LAK ΔSCF on r2SCAN geometries gives a Ga atom (neighbours O at 1.83, 1.84 and 1.84 Å; H at 1.71 Å; nearest metal Ga at 3.06 Å; 1.71 Å from the defect) at an O vacancy holding two H (charge +2; as one H on metal and a hydroxyl; the missing O was bonded to 2 Ga and 1 Zn; nearest metals Ga at 1.8 Å, Ga at 1.9 Å, Zn at 2.5 Å, Zn at 3.9 Å and Ga at 3.9 Å) in InGaZnO4 with an amorphous structure (remark: not checked against measurements; a learned potential made the glass; without the cell's charged background, about 0.2 eV higher per unit of positive charge) a Ga 2p core-level binding energy shift relative to the Ga average in the defect-free film of 0.67 eV.